Simulation summary

HSE06 on r2SCAN+rVV10 geometries predicts that La_Hf–V_O at the head-to-tail 90° (011) DW in o-HfO2 (Pca21) (a twin that exchanges b and c, by the operation (a,c,b), charge +1, defect at (0.5, 0, 0.5) and (0.25, -0.25, 0.75) of the non-polar parent's cell, 3-fold O site, one defect per 74 Å² of wall) (remark: not checked against measurements; the periodic cell distorts the wall's potential step; uncorrected for its images' field, which can attract the wall) has a size of its energy difference between the two domains of 0.240 eV.
r2SCAN on r2SCAN+rVV10 geometries gives Y_Hf–V_O pair at the 180° (100) DW in polar o-phase Hf0.5Zr0.5O2 (Pca2_1) (tetragonal pattern maintained, in-register polar layers, cation planes alternating along the c axis, defect charge +1, sites (0, 0, 0) and (0.25, -0.25, 0.25) in nonpolar parent coordinates, O site with CN = 3, DW area per defect 51 Å²) (remark: not checked against measurements; the defect changes its form as the wall passes; uncorrected for its images' field, which can attract the wall) a size of its energy difference between the two domains of 0.113 eV.
r2SCAN+rVV10 gives an interstitial O at the 180° domain wall on (010) in polar orthorhombic (Pca21) HfO2 (DW type: locally Pbca with tetragonal pattern inverted and no polar-layer offset, charge: -2, defect position in nonpolar parent cell: (0, 0, 0.5), DW area per defect: 53 Å²) (remark: not checked against measurements; the defect partly reverses its neighbours; the defect changes its form as the wall passes; uncorrected for its images' field, which can attract the wall) a size of its energy difference between the two domains of 0.000 eV.